Simulation summary

Crystal	Case	Theory	Shortest Ti–Mo interatomic distance involving the solute [angstrom]	Bader charge on the Ti solute atom [e]	Voronoi cell volume of the Ti solute [Å³]
Ti-doped Σ13 (510)[001] symmetric tilt grain boundary in bcc Mo	most favorable segregation site, 1 solute per 0.76 nm²	DFT-r2SCAN	2.93	1.26	19.4